{"formula": "trigonal MnSe2", "sg": "P-3m1, #164", "xc": "DFT-HSE06", "remark": "doubtful: it includes the strain energy of another functional's geometry", "formation energy [eV per atom]": -0.49, "experiment": "MnSe2 (Pa-3): formation enthalpy = -180.5 kJ/mol (single crystal, 298.15 K, recalculated from 630-760 K with estimated heat capacity, emf)"}
{"formula": "Ga5Al3P8", "sg": "R3m", "xc": "DFT-PBEsol", "formation energy [eV per atom]": -0.47}
{"formula": "Pb2CdS3", "sg": "I4/mmm", "xc": "DFT-r2SCAN", "formation energy [eV per atom]": -0.68}
{"formula": "monoclinic MnMoSe3Te", "sg": "Pm, #6", "xc": "rev-vdW-DF2", "formation energy [eV per atom]": -0.38}